DFT results

Task: estimate the DFT-r2SCAN result for Sb3AsTe3 (space group R3m).
Answer: K0 28 GPa